First-principles data

According to MACE-MPA-0+D3(BJ) (machine-learned potential), Li3NbS2Se2 (Cc, No. 9) has a formation energy of -1.05 eV per atom.